{"formula": "Cr2 O3", "sg": "#167", "case": "external pressure of 10 GPa", "xc": "SCAN", "total magnetic moment per atom [Bohr magnetons per atom]": 0.00}
{"formula": "O4 Ti1 V1", "sg": "#119", "case": "F₂₂₂ starting geometry", "xc": "PBE", "total magnetic moment per atom [Bohr magnetons per atom]": 0.16}
{"formula": "F3 Li1 V1", "sg": "#194", "case": "lattice parameters set to LiTaF₃ values", "xc": "PBEsol", "total magnetic moment per atom [Bohr magnetons per atom]": 0.60}
{"formula": "Co1 Fe1", "sg": "#221", "case": "lattice parameters set to FePd values", "xc": "r2SCAN", "total magnetic moment per atom [Bohr magnetons per atom]": 2.48, "measured": "unstrained Co1 Fe1 (ordered CsCl type, Pm-3m): saturation moment per atom 2.5 μB (298 K, atomically ordered, approximate value)"}